Simulation summary

Calculations on a regular O atom near the interface of amorphous Al2O3 on amorphous InGaZnO4 (0.4 Å into the amorphous Al2O3 from interface 2, total charge +1, reaction: O-H → H on another O, sought towards the channel's middle) with DFT-HSE06 (remark: one path at one site in one model; not checked against measurements) yield a back-reaction barrier, Eb,rev of 0.88 eV.

Calculations on B≡O3 in place of •Si≡O3 near the {0001} 4H-SiC–SiO2 interface (4.6 Å from interface 1 on the amorphous SiO2 side, Si-face (0001) 4H-SiC/SiO2 interface) with DFT-HSE06 (remark: one site in one model) yield a net spin polarization N↑ − N↓ in charge state 0 of 0.00 μB, a nearest-neighbour distance of the B atom (B–O), q = 0 of 1.344 Å and an atomic charge of B in the intrinsic atomic orbital basis, charge state 0 of 0.71 e.

With PBE0-D3(BJ), we obtain for the gas-phase reaction GeH2(NMe2)2 → GeH2(NMe2) + NMe2 a Ge-N bond length to the leaving ligand in the reactant of 1.826 Å, a Σ(Wiberg-Mayer bond orders) to the leaving ligand of 0.87, a relaxed stretching force constant of the bond being broken of 328 N/m, a net Bader charge on the leaving group in the reactant of -0.54 e and a bond snapping energy (electronic, unrelaxed fragments) of 315 kJ/mol.

Calculations on an ordered monolayer of the phosphonic acid C12H24F3O3P (R-PO(OH)2 → RPO3H* + H*, R = 12,12,12-trifluorododecyl, H* on a surface anion) on bare monoclinic WO3(001) with rev-vdW-DF2 (remark: not checked against measurements; a small difference, which magnifies errors; at one density or more, protons moved, so the layer isn't quite the equation's product) yield an incremental reaction energy per added molecule (1.84 → 3.69 nm⁻², negative if exothermic) of -2.9 eV.

With rev-vdW-DF2, we obtain for MoF6 adsorbed on W(110)-(2×1)-O with 0.5 ML O in threefold hollows (molecular adsorption, coverage 0.88 nm⁻²) (remark: not checked against measurements; at best metastable, as a reacted form is lower in r2SCAN+rVV10) an Ead (negative values indicate attraction to the surface) of -1.23 eV.

With DFT-HSE06, we obtain for H diffusing interstitially in alpha-Ge (path: the lowest for long-range travel, charge -1) a barrier height for migration of 0.60 eV.

Calculations on an O atom (in C3H9OSi; bonded to C and Si; accepting an H bond from O) of the adsorbed product of the step O-SiMe3* + H2O2 → O-SiMe2(OMe)* + H2O (earlier: SiMe3(NMe2) binds at O-H and loses NMe2 as HNMe2) on α-cristobalite SiO2(101) with 4.9 single silanols per nm² (coverage 0.61 per nm²) with PBEsol ΔSCF on r2SCAN+rVV10 geometries (remark: not checked against measurements; the product may have lower forms) yield a ΔBE(O 1s) vs. O bonded to H and O in H2O2(g) of -2.69 eV.

Calculations on a Mo substitutional on Ni (Mo_Ni) in orthorhombic NiSi (Pnma) with optB86b-vdW on r2SCAN geometries (remark: not checked against measurements) yield a defect formation energy of dissolved Mo, chemical potentials fixed by bulk Mo and bulk Ni of 1.45 eV.